Calculated properties

rev-vdW-DF2//r2SCAN+rVV10 predicts that the ligand transfer Cl* + H(Me2amd) → Me2amd* + HCl (Me2amd = N,N'-dimethylacetamidinate), which hands Me2amd to a top Hf atom (originally bonded to 4 O and 3 Cl) on chlorinated monoclinic HfO2(-111), with 9.2 Cl per nm² (1.31 nm² cell) (remark: r2SCAN+rVV10 missed its lab check on barriers; a lower path may exist; a surface atom is also pulled from its site; includes a rearrangement after desorption; includes the strain of a crowded layer; the saddle may be that of another motion) has an overall barrier including desorption (largest rise from any state to a later one) of 2.15 eV. rev-vdW-DF2 gives inward transport of oxygen atoms at the (10-10)-oriented ruthenium surface (4.3 at./nm² of adsorbed O (3 per simulation cell), surface-to-subsurface migration of the weakest-bound atom between its most stable sites, final depth up to 2.15 Å, others as surface spectators) (remark: not checked against measurements; the saddle leads to a state with another adatom moved) an overall ΔE‡ (no ZPE correction) of 3.34 eV.